Calculated properties

crystal & symmetry & system & functional & remark & result \\
\hline
RbMgAs & P4/nmm & - & TASK & - & directionally averaged hole effective mass (harmonic mean) 0.751 m0 \\
LaBi$_2$O$_4$Cl & P4/mmm & (001) in-plane biaxial strain of +1% & TASK & - & directionally averaged hole effective mass (harmonic mean) 1.222 m0; median optical excitation energy 7.831 eV \\
gamma-Ge$_3$N$_4$ & - & (110) in-plane biaxial strain of -0.8% & DFT-r2SCAN & doubtful & directionally averaged hole effective mass (harmonic mean) 0.900 m0 \\
Ba5SrTi4O14 & Amm2 & at 1.5 GPa & PBEsol+U & doubtful & directionally averaged hole effective mass (harmonic mean) 1.272 m0 \\
NaCuHgSiS$_4$ & I$\bar{4}$ & - & DFT-r2SCAN & - & directionally averaged hole effective mass (harmonic mean) 1.757 m0 \\
SrZnO$_2$ & R$\bar{3}$m & (10$\bar{1}$0) in-plane biaxial strain of +1% & vdW-DF2 & - & directionally averaged hole effective mass (harmonic mean) 1.473 m0; energy relative to the unstrained structure 1.700 meV/atom; average in-plane normal stress (+ tensile, − compressive) 1.289 GPa \\
KInS2 & C2 & - & mBEEF & - & directionally averaged hole effective mass (harmonic mean) 1.017 m0 \\
YScO4 & Cm & -0.5% biaxial strain in the (001) plane & rSCAN & - & directionally averaged hole effective mass (harmonic mean) 2.032 m0 \\
Mg$_3$ZnIn$_2$P$_2$N$_8$ & P1 & - & DFT-HSE06 & doubtful & directionally averaged hole effective mass (harmonic mean) 1.294 m0 \\
Al$_2$GaPAs$_2$ & Imm2 & - & rev-vdW-DF2 & - & directionally averaged hole effective mass (harmonic mean) 0.239 m0 \\
La$_4$SiGeBr$_4$ & P2/m & +3.6% [100]/[010] shear strain & rev-vdW-DF2 & doubtful: the gap is so narrow that the bands may be inverted & directionally averaged hole effective mass (harmonic mean) 0.835 m0 \\
CSe$_2$ & Pa$\bar{3}$ & at a pressure of 2 GPa & GLLB-SC & - & directionally averaged hole effective mass (harmonic mean) 0.904 m0 \\
Ag3P & Pm-3m & - & DFT-PBEsol & - & directionally averaged hole effective mass (harmonic mean) 0.606 m0; second-order elastic constant C$_{11}$ 142.9 GPa; second-order elastic constant C$_{12}$ 11.62 GPa; second-order elastic constant C$_{44}$ -1.65 GPa \\
ZrSn2S4Se2 & C2/m & - & rev-vdW-DF2 & doubtful: the gap is so narrow that the bands may be inverted & directionally averaged hole effective mass (harmonic mean) 0.570 m0 \\
Rb3TcO4 & I-42m & - & WC & doubtful & directionally averaged hole effective mass (harmonic mean) 6.155 m0 \\
Al$_4$B$_3$P$_7$ & Imm2 & - & SCAN & - & directionally averaged hole effective mass (harmonic mean) 0.326 m0 \\
KNbO3 & P4mm & - & DFT-HSE06 & doubtful & directionally averaged hole effective mass (harmonic mean) 1.417 m0 \\
CaTl$_2$Se$_2$O$_8$ & R$\bar{3}$m & in the SrTl$_2$Se$_2$O$_8$ lattice & SOGGA & - & directionally averaged hole effective mass (harmonic mean) 1.810 m0 \\
SiH$_8$ & I$\bar{4}$m2 & at a pressure of 1 GPa & DFT (LDA) & - & directionally averaged hole effective mass (harmonic mean) 1.142 m0 \\
C$_{10}$H$_8$I$_2$N$_2$Pt & C2/c & at a pressure of 6 GPa & DFT-r2SCAN & - & directionally averaged hole effective mass (harmonic mean) 1.865 m0 \\
POCl$_3$ & Pmn2$_1$ & - & HSE06+D3 & doubtful & directionally averaged hole effective mass (harmonic mean) 2.679 m0 \\
Sc$_2$In$_2$N$_3$F$_3$ & C2 & - & DFT-r2SCAN & doubtful & directionally averaged hole effective mass (harmonic mean) 2.470 m0 \\
B2 CaO & - & at a pressure of 4 GPa & AM05 & - & directionally averaged hole effective mass (harmonic mean) 0.688 m0 \\
RbVCl6 & C2/m & - & vdW-DF-C09 & doubtful & directionally averaged hole effective mass (harmonic mean) 1.017 m0 \\